{"formula": "bare Ru(0001) slab", "case": "tetrakis(dimethylamido)hafnium adsorbed on a full inhibitor layer of hexanethiol (bound by HexSH → C6H13S* + ½ H2; 5.7 per nm²), in-plane cell area 1.57 nm²", "xc": "r2SCAN+rVV10", "d_min(Hf_molecule–H_inhibitor) [Å]": 3.40, "height of the precursor Hf atom above the topmost heavy atom of the undisturbed layer [Å]": 4.2, "net Bader charge on the adsorbed molecule [e]": 0.02}
{"formula": "amorphous SiO2 with 4.1 OH per nm²", "case": "tetrakis(dimethylamido)hafnium adsorbed on a full inhibitor layer of dichlorodimethylsilane (bound by SiMe2Cl2 + H* → SiC2H6Cl* + HCl; 2.8 per nm²), less one molecule per cell,, 1.45 nm² cell", "xc": "r2SCAN+rVV10", "remark": "one patch of a glass that a learned potential made; the slab has a lower form", "d_min(Hf_molecule–H_inhibitor) [Å]": 3.35, "height of the precursor Hf atom above the topmost heavy atom of the undisturbed layer [Å]": 1.6, "net Bader charge on the adsorbed molecule [e]": 0.02}